crystal  space group  case  method  ionization energy [eV]
monoclinic Ga2 Hf5 In2 O16(001) surface  C2/m  -  r2SCAN meta-GGA  6.69
Ge2As2S7  P21/c  (100) surface  r2SCAN meta-GGA  6.77